| crystal | symmetry | functional | result |
|---|---|---|---|
| orthorhombic Nb12CuAl3 | #47 | r2SCAN | worst-axis resistivity scaling figure of merit ρ_0 × λ 14.6 ×10⁻¹⁶ Ω m² |
| tetragonal AgGaAl2 | #123 | r2SCAN | avg. Bader vol. (Ag) 20.0 Å³; avg. Bader vol. (Ga) 18.8 Å³; avg. Bader vol. (Al) 13.8 Å³ |
| tetragonal NbPd6Cu | #123 | r2SCAN | theoretical band-gap energy 0.00 eV |
| KTl2InBr4 | P2/m | r2SCAN+rVV10 | avg. Bader vol. (K) 21.7 Å³; avg. Bader vol. (Tl) 33.1 Å³; avg. Bader vol. (In) 31.6 Å³; avg. Bader vol. (Br) 41.2 Å³ |